At the DFT (r2SCAN) level, layered perovskite Sr<sub>2</sub>MoO<sub>4</sub> (+3.6% [110]/[001] shear strain) shows a mean distance to the nearest neighbour of 2.135 Å, a shortest distance from O to its first shell of neighbours of 1.949 Å and a longest distance from O to its first shell of neighbours of 2.114 Å.

According to DFT (PBEsol), Co2PtNi2Al5 (space group P4mm) (P4mm order with 27% unlike pairs) has a density of states within about 0.4 eV of the Fermi level of 0.494 states/eV per atom and an energy relative to the P4mm order with 9% unlike pairs of 1.999 meV/atom.

At the hybrid DFT (HSE06) level, LuNiGa<sub>5</sub> (space group P4/mmm) ((001)-plane biaxial strain: +3%) shows a volume of 17.6 Å³/atom.

According to hybrid DFT (HSE06), K2CeCu2S4 (potassium cerium copper sulfide) (space group C2/m, monoclinic) has a computed smallest direct gap of 1.733 eV.